First-principles data

MgCuGaSn3As6 (P21), (001) surface by r²SCAN → H₂O adsorption energy ΔE_ads in the molecular state from r2SCAN -1.12 eV